Computed values

We ran RPBE on BiCuAgPd [No. 156] (in the unit cell of PdAgCuIn) (remark: doubtful) and found that its mean Fermi velocity is 8.373 10⁵ m/s.

We ran PBE on LiPSe2 [No. 123] and found that its mean Fermi velocity is 4.267 10⁵ m/s, its shear modulus (Hill average) is 35.69 GPa, its Young's modulus (Hill average) is 89.98 GPa, its energy relative to the Cc structure is 189.8 meV/atom, its Poisson's ratio (Hill average) is 0.261 and its longitudinal speed of sound in a polycrystal is 4.978 km/s.

We ran r²SCAN on Al2Ga [No. 164] ((0001) plane strained biaxially by -2.4%) (remark: doubtful) and found that its mean Fermi velocity is 13.76 10⁵ m/s.

When CrZrN2 [No. 187] is calculated with WC, the mean Fermi velocity is 1.647 10⁵ m/s.